Crystal & Symmetry & Theory & Remark & Bulk over shear modulus & Longitudinal sound speed [km/s] & Transverse sound speed [km/s] & Mean sound speed [km/s] & Debye temperature [K] & Minimum lattice thermal conductivity [W/(m K)] \\
\hline
Co$_2$Mg$_3$Mn & Fd-3m & DFT-r2SCAN & metallic, and in good metals electrons carry most of the heat & 1.28 & 5.27 & 3.26 & 3.59 & 425 & 1.0 \\
AuCsKSb & P2$_1$/m & r2SCAN+rVV10 & - & 2.42 & 2.35 & 1.21 & 1.36 & 121 & 0.24 \\
In$_2$NbRh$_3$ & P4/mmm & DFT-r2SCAN & metallic, and in good metals electrons carry most of the heat & 2.51 & 5.16 & 2.63 & 2.95 & 347 & 0.91 \\
Ag2HfF6 & P21/c & DFT-r2SCAN & - & 3.34 & 2.10 & 0.97 & 1.09 & 127 & 0.34 \\
AgCuHgSe$_4$Sn & I-4 & r2SCAN+rVV10 & - & 3.77 & 3.47 & 1.54 & 1.74 & 175 & 0.42 \\
AuCuRh$_2$Sc$_4$ & R-3m & DFT-r2SCAN & metallic, and in good metals electrons carry most of the heat & 2.98 & 4.86 & 2.34 & 2.63 & 302 & 0.79 \\
Ga$_2$Pt$_3$Sc & P6$_3$/mmc & DFT-r2SCAN & metallic, and in good metals electrons carry most of the heat & 2.63 & 4.41 & 2.22 & 2.49 & 294 & 0.77 \\
V4SiSb2 & I4/mcm & DFT-r2SCAN & metallic, and in good metals electrons carry most of the heat & 1.14 & 5.38 & 3.42 & 3.76 & 436 & 1.0 \\
ordered ZnGa$_{0.5}$Al$_{1.5}$ & P6$_3$/mmc & DFT-r2SCAN & metallic, and in good metals electrons carry most of the heat & 2.53 & 5.10 & 2.59 & 2.91 & 346 & 0.92 \\
CsIO$_3$ & Pmn2$_1$ & DFT-r2SCAN & - & 1.58 & 2.93 & 1.71 & 1.90 & 206 & 0.47 \\
C$_{10}$H$_8$O$_8$Zn & C2/c & r2SCAN+rVV10 & - & 1.68 & 4.42 & 2.54 & 2.82 & 398 & 1.2 \\
CuGa$_2$MgPd$_2$ & P-3m1 & DFT-r2SCAN & metallic, and in good metals electrons carry most of the heat & 2.58 & 4.02 & 2.03 & 2.28 & 278 & 0.76 \\